Calculated properties

* Ca$_3$Mg$_2$Al [P4/mmm, #123], (110) slab, film 5.4 angstroms in thickness: PBEsol electron work function 2.95 eV
* AgAl$_7$ [R$\bar{3}$m, #166], (11$\bar{2}$0) slab, film 7.2 angstroms in thickness: HSE06 electron work function 4.02 eV
* ordered Hf$_{0.75}$Zr$_{0.25}$C [P4/mmm, #123], (110) slab, film 6.9 angstroms in thickness: PBEsol electron work function 3.95 eV
* Au$_3$In$_4$Sb$_2$ [Immm, #71], (010) slab, film 9.4 angstroms in thickness: r²SCAN+SOC electron work function 4.50 eV
* SrMg6La5, (001) film, about 8 Å thick ({110} on the underlying cubic axes), with Lu for the outermost La: PBEsol+SOC electron work function 3.46 eV
* Cu$_4$MnTe$_4$ [I$\bar{4}$2m, #121], (001) slab, film 17.7 angstroms in thickness: r2SCAN electron work function 4.64 eV
* Ti$_5$Ru$_6$As, thin film exposing the (001) face, thickness ≈ 13 Å, indices referred to the ordered cell: r2SCAN electron work function 4.66 eV
* ScZr$_2$Ni$_2$ [P4/mbm, #127], (101) slab, film 10.4 angstroms in thickness: r2SCAN electron work function 3.49 eV
* MnCoTe$_2$ [P$\bar{4}$m2, #115], two-dimensional (2D) nanosheet, 3 monolayers: LDA (remark: doubtful: the cells may be in different spin or electronic states, so their differences needn't come from the stated change) electron work function 4.52 eV
* Hf$_2$MoRu [P4/mmm, #123], (110) slab, film 4.6 angstroms in thickness: mBEEF electron work function 3.87 eV
* Hf$_2$CrN$_3$ [I4/mmm, #139], (001) slab, film 13.1 angstroms in thickness: HSEsol (remark: doubtful: this k-mesh is coarse for a metal) electron work function 1.87 eV
* MgZrAl [P$\bar{6}$2m, #189], (10$\bar{1}$0) slab, film 6.8 angstroms in thickness: LDA electron work function 3.99 eV
* Pd$_2$SnSe$_3$ [P$\bar{3}$m1, #164], (0001) slab, film 10.0 angstroms in thickness: OFR2 electron work function 4.62 eV
* PdCuIn$_4$ [I422, #97], (100) slab, film 9.9 angstroms in thickness: r2SCAN electron work function 3.85 eV
* Mo3Ge2Si4 [I4/mmm], (110) surface, 9.1 Å film: HSE06 electron work function 4.20 eV
* Ta$_2$AuAl [P4mm, #99], (110) slab, film 6.0 angstroms in thickness: WC electron work function 4.24 eV
* CoPtCuAl5 [P4mm], (110) surface, 8.0 Å film: PBEsol electron work function 4.71 eV
* Sc$_2$Cu$_2$Sn [P4/mbm, #127], (100) slab, film 7.1 angstroms in thickness: r2SCAN electron work function 3.54 eV
* NbAu$_4$Ag [P4/mmm, #123], (110) slab, film 8.1 angstroms in thickness: HSE06 electron work function 4.54 eV
* NiPS [Pca2$_1$, #29], (100) slab, film 10.9 angstroms in thickness: LDA electron work function 5.25 eV
* NiAuSnSb [P3m1, #156], (11$\bar{2}$0) slab, film 10.3 angstroms in thickness: PBEsol electron work function 4.59 eV
* ScAu$_5$ [P$\bar{6}$2m, #189], (10$\bar{1}$0) slab, film 17.3 angstroms in thickness: WC electron work function 4.73 eV
* La$_2$IrPd [Amm2, #38], (010) slab, film 5.9 angstroms in thickness: optB88-vdW electron work function 2.77 eV
* Ca$_2$PtAu [Amm2, #38], (010) slab, film 7.8 angstroms in thickness: LDA electron work function 3.25 eV